We ran SCAN+rVV10 on Cu8P (space group I4/mmm) (remark: doubtful: it includes the strain energy of another functional's geometry) and found that its heat of formation is 0.0 eV per atom.
We ran PBEsol on Sr2Ir3AgSn4 (space group P-4m2) and found that its electronic DOS in a window of about ±0.4 eV centered on the Fermi energy is 0.604 states/eV per atom.
When the neutral W vacancy (site 3 of 3) in MoW$_{3}$ (space group C2/m) (32-atom cell, Mo-rich) is calculated with r2SCAN+D3(BJ)-ATM (remark: doubtful), the formation enthalpy is 3.6 eV.
When a two-dimensional crystal of Se$_{2}$V is calculated with LDA (remark: doubtful), the work function is 5.7 eV.